Computed values

1. FrCsAgInCl6 [F-43m]: HSE calculated smallest direct gap 2.442 eV
2. Cs$_2$RbRhF$_6$ [R$\bar{3}$]: GGA-PBEsol elastic constant C44 19.59 GPa, highest zone-centre vibration of the computed cell 532.0 cm⁻¹, energy of mixing from Cs3RhF6 and Rb3RhF6 in the R-3 structure -19.46 meV/atom, Poisson's ratio (Hill average) 0.396, longitudinal speed of sound in a polycrystal 3.137 km/s, transverse speed of sound in a polycrystal 1.300 km/s
3. NbV$_2$Pd$_3$ [P4/mmm]: GGA-PBEsol phonon-limited resistivity at 300 K 18 μΩ cm
4. RbY$_2$AgS$_4$ [P$\bar{6}$m2]: LDA volume 23 Å³ per atom
5. CrGeF6 [R-3]: r²SCAN (remark: doubtful: this method may have relaxed the cell to another structure than the given one) lowest optical phonon at the zone centre (negative if imaginary) 101.5 cm⁻¹
6. V$_5$Pt [Cmmm], same cell size and shape as V$_5$Ni: SevenNet-0 (machine-learned potential) lowest optical phonon at the zone centre (negative if imaginary) 39.34 cm⁻¹
7. Cs$_5$K$_3$S$_2$Se$_2$ [Cm], uniaxial [100] strain of -2.4%: DD-RSH-CAM calculated smallest direct gap 4.093 eV
8. BaAuH3 [R3m]: HSE12s volume 16 Å³ per atom
9. Al$_3$N$_2$P [I$\bar{4}$m2]: GGA-PBEsol shear modulus (Hill average) 70.70 GPa, Young's modulus (Hill average) 182.6 GPa, elastic constant C11 270.4 GPa, elastic constant C12 63.17 GPa, elastic constant C13 123.9 GPa, elastic constant C33 163.4 GPa
10. Sr$_5$Se$_2$S$_2$Te [Cm]: BEEF-vdW volume 32 Å³ per atom
11. LaLuCu$_2$O$_2$Se$_2$ [P4mm], +2% (100) biaxial strain, out-of-plane dimension fixed: r2SCAN+D4 energy relative to the unstrained cell 8.350 meV/atom, mean in-plane stress, positive in tension 3.816 GPa
12. MnFe$_2$Ni$_3$ [P4/mmm]: HSE (remark: doubtful: the result may have an error that comes from the set-up or the analysis) lowest optical phonon at the zone centre (negative if imaginary) -312.1 cm⁻¹
13. KNa$_2$Bi [Fm$\bar{3}$m], same cell size and shape as KNa$_2$Sb: LDA bulk modulus 27 GPa
14. Ti$_3$MoAl$_2$ [P$\bar{3}$m1]: PET-OMat-S (machine-learned potential) shear modulus (Hill average) 50.37 GPa, Young's modulus (Hill average) 134.2 GPa, elastic constant C11 219.2 GPa, elastic constant C12 114.8 GPa, elastic constant C13 73.80 GPa, elastic constant C33 235.8 GPa
15. Bi$_2$O$_3$ [R$\bar{3}$c]: GGA-PBEsol lowest optical phonon at the zone centre (negative if imaginary) 78.56 cm⁻¹, mean lattice thermal conductivity at 300 K 1.881 W/(m K), lattice thermal conductivity across the c axis at 300 K 1.794 W/(m K), lattice thermal conductivity along the c axis at 300 K 2.054 W/(m K), mean lattice thermal conductivity at 300 K with a single isotope of each element 1.881 W/(m K)
16. Rb$_2$SeCl$_4$IBr [I4mm], +2.4% (110) biaxial strain: PBEsol+D3(BJ) calculated smallest direct gap 1.787 eV
17. AlPS$_3$Se [P1]: GGA-PBEsol volume 23 Å³ per atom
18. Ag$_2$InGaO$_4$ [R$\bar{3}$m], superlattice period 1 + 1: r²SCAN formation energy -1.3 eV per atom
19. antiperovskite Co$_4$N: PBEsol+DMFT largest lasting moment of a d shell in the paramagnet 1.724 μB, largest instantaneous moment of a d shell 1.915 μB
20. Hf$_6$Nb$_2$VIn$_3$ [Cmmm]: PBEsol+DMFT calculated band gap 0.0 eV
21. Nb3Ir5 [Amm2]: LDA (remark: doubtful: it includes the strain energy of another functional's geometry) formation energy -0.5 eV per atom
22. ZrV$_3$ [Fm$\bar{3}$m]: r²SCAN lowest optical phonon at the zone centre (negative if imaginary) 108.2 cm⁻¹
23. LaMgAsO [P4/nmm]: SevenNet-0 (machine-learned potential) lowest optical phonon at the zone centre (negative if imaginary) 62.73 cm⁻¹
24. Ba$_2$PtSe [P4/mmm]: GGA-PBEsol elastic Debye temperature 181.6 K
25. Mg$_3$Sb$_2$O$_8$ [R$\bar{3}$m]: r2SCAN+D3(BJ) mean electronic relative permittivity 3.436, long-wavelength refractive index (mean over directions) 1.854, birefringence (extraordinary less ordinary index) 0.057
26. Ba$_2$Ag$_5$AsSe$_5$S [Cm]: GGA-PBEsol electron effective mass 0.52 electron masses
27. SrTiPt$_2$Ga [I$\bar{4}$m2], -1.5% (001) biaxial strain, out-of-plane dimension fixed: r²SCAN (remark: without LO-TO splitting) highest zone-center phonon 257 cm⁻¹
28. MgZn3Se4 [R3m]: GGA-PBEsol calculated smallest direct gap 1.385 eV
29. Sc$_3$RuCu$_2$ [P4/mmm]: GGA-PBEsol phonon-limited resistivity at 300 K 14 μΩ cm
30. AuCu4In3 [Pmm2]: r²SCAN volume 18 Å³ per atom
31. AuCoS$_2$ [R$\bar{3}$m]: HSE volume 17 Å³ per atom
32. Pb$_3$CdTe$_4$ [Pmmm], +1% (001) biaxial strain: PET-OMAD-S (machine-learned potential) lowest optical phonon at the zone centre (negative if imaginary) -37.05 cm⁻¹